With HSE06@PBE, we obtain for a sheet of MoSTe (space group P-3m1) (2 layers) an electron affinity of 4.70 eV.
Calculations on the (110) surface of CsLiCrO4 (space group F-43m) (14.5 Å film) with GGA-PBE (remark: doubtful) yield an electron affinity of 4.08 eV.
With GGA-PBE, we obtain for a rhombohedral RbKH2(11-20) slab (space group R-3m, #166) (4.1 Å thick film) an electron affinity of 0.99 eV.
With PBE+D3(BJ), we obtain for a sheet of rhombohedral BiSbSe2Te (space group R3m, #160) (N = 3 layers) an electron affinity of 4.75 eV.